When a beryllium–germanium defect pair (Be$_{Al}$–Ge$_{Al}$) in w-AlN (lowest formation energy configuration for each q) is calculated with DFT-HSE06 (remark: not checked against measurements), the relaxation volume in charge state 0 is -4.0 Å^3, the formation energy sensitivity to equibiaxial tensile strain in the (001) plane for the defect with charge 0, ∂E$_{form}$/∂ε is 87 meV/%, the strain sensitivity of the defect formation energy under [100] uniaxial tensile stress, signed minimum over orientations (q = 0) is 29 meV/% and the highest slope of formation energy vs. tensile strain among defect orientations, uniaxial stress along [100], charge 0 is 34 meV/%. We ran PBE0-D3(BJ) on r2SCAN+rVV10 geometries on the reaction Zr-O + CH3OH → Zr-OCH3 + H-O of one molecule with one Zr-O bond in amorphous ZrO2 (at one 2.38 Å bond picked as typical, with the attacked Zr bonded to 6 O, and the leaving O to 4 Zr at angles of 86°, 92° and 92° to the bond) (remark: the same calculation in r2SCAN+rVV10 missed its lab check on reaction energies; a learned potential made the glass; other bonds change too; the search is unsure in glasses with a metal; the molecule splits at another bond first) and found that its reaction energy ΔE referenced to the isolated molecule and the bare glass, negative if favorable is 1.91 eV. When interstitial H near the interface of pseudomorphic Al0.25Ga0.75As on GaAs(001) (2.8 Å into the Al0.25Ga0.75As from interface 1, bonded to 1 As + 1 Ga at charge +1, bonded to 1 Al at charge -1, Fermi level at the VBM of GaAs, against H2 molecules) is calculated with DFT-HSE06 (remark: one site in one model; not checked against measurements), the formation energy for a defect charge of 0 is 2.03 eV and the formation energy for a defect charge of -1 is 2.14 eV. We ran RPBE//r2SCAN+rVV10 on the etch step (*Ge)3GeH + MeOH(g) → (*Ge)3Ge(OCH3) + H2(g) (MeOH replacing H) on Ge(111):H (1 H per top Ge) (simulation cell of 1.25 nm²) (remark: r2SCAN+rVV10 missed its lab check on barriers) and found that its activation energy from the adsorbed state is 1.76 eV, its E$_{TS}$ (relative to separated reactants) is 1.93 eV, its E$_{a}$,rev (from adsorbed products) is 1.73 eV and its overall barrier height (greatest energy of any state above any preceding one, desorption steps included) is 1.93 eV. When an ordered monolayer of the thiol C12H23F3S (R-SH → RS* + ½ H2, R = 12,12,12-trifluorododecyl) on bare TiN(100) (4.48 molecules per nm², 2 per cell) is calculated with r2SCAN+rVV10 on rev-vdW-DF2 geometries (remark: not checked against measurements), the monolayer formation energy per molecule from the uncoated substrate and the vapor (negative values favorable) is -2.34 eV and the WF of the uncoated surface is 2.78 eV. When O_i at the SiO$_{2}$/GaN interface for both polarities of GaN (0.8 Å into the amorphous SiO2 from interface 1, the Ga face, (0001), of GaN against SiO2, bonded to 2 Ga + 1 Si at charge +1, bonded to 1 Ga + 1 Si at charge -2) is calculated with DFT-HSE06 (remark: one site in one model; shallow levels aren't counted; the defect moves or rebonds away from this site), the stable charge state q at E$_{F}$ = E$_{V}$ (GaN) is 1 e and the q (E$_{F}$ at GaN CBM) is -2 e. When the reaction Ni(CH2CHCH2)(Cp)* + H* → Ni(CH2CHCH2)* + CpH* on Al-terminated NiAl(100) is calculated with RPBE//rev-vdW-DF2 (remark: this method puts whole depositions too far uphill), the ΔE of reaction with adsorbates at infinite separation is -1.35 eV. We ran r2SCAN + T-matrix on an arsenic substitutional on silicon (As$_{Si}$) in β-Si$_{3}$N$_{4}$ (charge state -1, As relaxed off-center, resembling an interstitial–vacancy pair) (remark: not checked against measurements; the defect's scattering is probably a little low; a charged defect's resonance can depend on the cell's size; this method makes the pure crystal's conductivity far too high) and found that its lowest resonant phonon-scattering frequency, sharp or broad, from the scattering phase shifts is 4.3 THz. When the reaction Zr(MeCp)2(CH3)* → Zr(MeCp)2* + CH3* on Al-terminated D023-ZrAl3(110) is calculated with r2SCAN+rVV10//rev-vdW-DF2 (remark: the same calculation in rev-vdW-DF2 missed its lab check), the activation energy from the adsorbed reactant is 0.72 eV. When CH$_{3}$CH(CH$_{2}$)O adsorbed on the Si/Ti termination of Ti$_{5}$Si$_{3}$(0001) is calculated with rev-vdW-DF2 (remark: the program warned about an electronic state; some starts fell apart, so it may be short-lived), the shortest adsorbate-to-substrate C–Si bond distance is 2.02 Å, the shortest adsorbate-to-substrate C–Ti bond distance is 2.58 Å, the shortest adsorbate-to-substrate O–Ti bond distance is 2.07 Å, the d(C–C) in the adsorbate is 1.52 Å and the C–O bond length in the adsorbate is 1.45 Å. We ran DD-PBE0 on HSE06 geometries on an aluminum–strontium defect pair (Al$_{La}$–Sr$_{La}$) in hexagonal La$_{2}$O$_{3}$ (P-3m1, trigonal) (charge 0, spin 1/2, about C1 symmetry, nucleus: La with 7 O at 2.36 to 2.78 Å, 2.71 Å from the atom with the most spin) (remark: a lower, rearranged state exists) and found that its site spin magnetisation (Voronoi-cell integration) is -0.005 electrons. We ran DFT-r2SCAN on an O atom (bonded to 3 In; 1.58 Å from the defect) at interstitial H (charge -1; as a hydroxyl; nearest metals In at 2.5 Å, Zn at 2.5 Å, In at 2.6 Å, In at 2.7 Å and In at 3.0 Å) in amorphous InZnO_x (In/Zn = 2/1) (remark: not checked against measurements; a learned potential made the glass; it may ionize in a larger cell; metals trap two of the electrons, and in HSE06 such forms are almost never as stable as charge +1; without the cell's charged background, about 0.2 eV higher per unit of positive charge; with the core hole its sign may differ) and found that its initial-state chemical shift of the O 1s binding energy from its mean in the defect-free film is -0.11 eV and its initial-state oxygen 1s core-electron binding energy minus that of the same atom without the defect is 0.07 eV. When a Si atom (bonded to 4 O at 1.61 to 1.62 Å; bonded to the added O; 3.4 Å into the amorphous SiO2 from the interface) at interstitial O (charge -1; spin moment 1 μB; 4.1 Å into the amorphous SiO2 from the interface) in a stack of SiO$_{2}$ on (001) silicon under 1.5% in-plane biaxial compression is calculated with r2SCAN ΔSCF on HSE06 geometries (remark: atoms' shifts narrowly missed their lab check; one small model of the interface; the mean of any spin-split line; includes a wider rearrangement of the stack; atoms move off their sites; a lower structure may be missing; the frozen core made Si's shifts 12% too large in test molecules; not converged with the cell's size), the Si 2p core-level shift relative to the same atom in the defect-free structure is -0.40 eV. We ran DFT-HSE06 on substitutional lithium (Li$_{C}$) in diamond (C) (charge -1, spin 1, about Cs symmetry, nucleus: C with 3 C at 1.49 Å and 1 Li at 1.81 Å, with the most spin, mean of 2 alike) and found that its smallest-magnitude principal value of the ¹³C hyperfine tensor is 37.1 MHz, its ¹³C hyperfine tensor eigenvalue with the second-largest absolute value is 37.8 MHz, its largest-magnitude principal value of the ¹³C hyperfine tensor is 122 MHz and its core-polarization contribution to the ¹³C isotropic hyperfine coupling constant is -32.1 MHz. When the ligand transfer F* + Al(CH3)3 → CH3* + AlF(CH3)2, which hands CH3 to a top Zn atom (originally bonded to 5 F) on ZnF$_{2}$(110) surface (surface area of 1.65 nm² per cell) is calculated with HSE06-D3(BJ)//r2SCAN+rVV10 (remark: not checked against measurements), the energy of the lowest-energy bound state located relative to the separated reactants is -1.99 eV and the ΔE$_{r}$ from the lowest-energy bound state found to the separated products is 2.13 eV. We ran r2SCAN on HSE06 geometries on a gallium–lithium defect pair (Ga$_{Mg}$–Li$_{Mg}$) in periclase (MgO) (charge +1, spin 1/2, about Cs symmetry, nucleus: Mg with 6 O at 2.00 to 2.22 Å, 2.22 Å from the atom with the most spin) (remark: HSE06, which gave the structure, may spread the hole too far) and found that its C$_{Q}$(²⁵Mg) is 2.66 MHz and its site spin magnetisation (Voronoi-cell integration) is 0.002 electrons.